Calculated properties

ordered Si₀.₅Ge₂.₅N₄ (Pm, No. 6) / DFT (r2SCAN) / calculated direct gap E_g,dir: 3.014 eV
Cs₂TaSBr₅ (I4mm, No. 107) / hybrid DFT (HSE06) / calculated direct gap E_g,dir: 3.030 eV
Ag₂SiO₃ (silver metasilicate) (P2₁2₁2₁, No. 19), +0.75% (001) biaxial strain / hybrid DFT (HSE06) / calculated direct gap E_g,dir: 2.067 eV
C₃Se₈ (P1̄, No. 2), P = 2 GPa / Hartree-Fock / calculated direct gap E_g,dir: 7.830 eV